Simulation summary

monoclinic ordered PtGe0.5Si0.5 (space group No. 11) by DFT (PBEsol) => formation energy per atom -0.62 eV/atom
orthorhombic hafnium cobalt germanide HfCoGe (space group No. 62) by r2SCAN meta-GGA => formation energy per atom -0.63 eV/atom
rhombohedral (SF6)(F2) (space group No. 148) by r2SCAN+rVV10 => formation energy per atom -1.53 eV/atom
rhombohedral calcium magnesium bismuth iodide CaMgBiI (space group No. 166) by r2SCAN+rVV10 => formation energy per atom -1.12 eV/atom
monoclinic cesium scandium titanium sulfide CsSc13Ti6S32 (space group No. 10) by r2SCAN+rVV10 => formation energy per atom -1.92 eV/atom
orthorhombic zinc sulfate (space group No. 33) by HSE06 hybrid DFT => formation energy per atom -1.51 eV/atom; vs experiment: ZnSO4 (orthorhombic, Pnma): formation enthalpy -982.8 kJ/mol (298 K)
CoNi5Ge3 (space group P63/mcm) by r2SCAN meta-GGA => formation energy per atom -0.20 eV/atom
BaAl2Si2O8 (space group C2/c) by DFT (PBEsol) => formation energy per atom -3.06 eV/atom; vs experiment: BaAl2Si2O8 (phase not stated): formation enthalpy -4222.1 kJ/mol (298 K)